the gas-phase dissociation TeMe(NEt2) → TeMe + NEt2 was studied in ωB97M-V//ωB97X-D3(BJ) (remark: not checked against measurements), where its bond dissociation energy D_0 equals 1.62 eV.